First-principles data

crystal  symmetry  system  method  result
V6PtIn  Pm-3  neutral antisite platinum on the indium sublattice (Pt_In), 32 atoms per supercell  hybrid DFT (HSE06)  density of states within about 0.4 eV of the Fermi energy 0.747 states/eV per atom
TiW2Al5  P4/mmm  neutral titanium monovacancy (V_Ti), 32 atoms per supercell  DFT (r2SCAN)  density of states within about 0.4 eV of the Fermi energy 0.480 states/eV per atom
Nb5Ge3  Fmmm  germanium-site beryllium (Be_Ge) (10-fold site), substitution level 1/12  r2SCAN+SOC  density of states within about 0.4 eV of the Fermi energy 0.354 states/eV per atom
CrNi3S4  P-43m  sulfur-site chlorine (Cl_S), substitution level 1/16  rMS-RPBEl  density of states within about 0.4 eV of the Fermi energy 0.651 states/eV per atom; spin polarization near EF -16.59 %; total spin magnetic moment of the cell 4.392 Bohr magnetons; highest spin magnetic moment among all atomic sites 0.297 Bohr magnetons